1. Li3In [Fm-3m], (110) surface, 4.7 Å film: WC (remark: doubtful: it includes the strain energy of another functional's geometry) surface energy 0.60 J/m2
2. GaAlS3 [C2/m], (001) surface, 20.3 Å film: r2SCAN surface energy 0.73 J/m2